Task: estimate the ensemble Monte Carlo (on r²SCAN's valleys corrected by HSE06) result for AgGaTe2 (space group I-42d).
Answer: electron v_avg from x = 0 to 50 nm under an applied field of 20 kV/cm 2.05 10⁷ cm/s and electron drift velocity under an applied field of 20 kV/cm 0.699 10⁷ cm/s

Q: What does ensemble Monte Carlo (on r²SCAN's valleys corrected by HSE06) give for Ag1 Te2 Y1 (space group P-42_1m, no. 113)?
A: The electron v_avg from x = 0 to 50 nm under an applied field of 20 kV/cm is 0.15 10⁷ cm/s and the electron drift velocity under an applied field of 20 kV/cm is 0.164 10⁷ cm/s.

Q: What does ensemble Monte Carlo (on r²SCAN's valleys corrected by HSE06) give for As2 O2 Sr2 Zn3 (space group I4/mmm, no. 139) (remark: with imaginary phonons left out)?
A: The electron v_avg from x = 0 to 50 nm under an applied field of 20 kV/cm is 0.45 10⁷ cm/s and the electron drift velocity under an applied field of 20 kV/cm is 0.492 10⁷ cm/s.

Q: What does ensemble Monte Carlo (on r²SCAN's valleys corrected by HSE06, with an input set by hand) give for chalcopyrite CuGaTe2 (bands: hse06, direction: fastest, kelvin: 300, field: 20, length: 50, height: 0.45, screening: 0.0275) (remark: with an input chosen by hand)?
A: The electron v_avg from x = 0 to 50 nm under an applied field of 20 kV/cm is 1.61 10⁷ cm/s and the MC-simulated electron mobility μn along the applied field is 1800 cm²/(V s).

Task: estimate the ensemble Monte Carlo (on r²SCAN's valleys corrected by HSE06) result for AgZnGaS3 (space group Cm).
Answer: electron v_avg from x = 0 to 50 nm under an applied field of 20 kV/cm 0.77 10⁷ cm/s and electron drift velocity under an applied field of 20 kV/cm 0.941 10⁷ cm/s

Q: What does ensemble Monte Carlo (on r²SCAN's valleys corrected by HSE06) give for Ag1 Al1 Cd1 Te3 (space group Cm, no. 8)?
A: The electron v_avg from x = 0 to 50 nm under an applied field of 20 kV/cm is 1.43 10⁷ cm/s and the electron drift velocity under an applied field of 20 kV/cm is 1.265 10⁷ cm/s.